HSE06+D3(BJ) run on In4Ga4Se7Te in P3m1 finished: calculated bandgap energy = 0.91 eV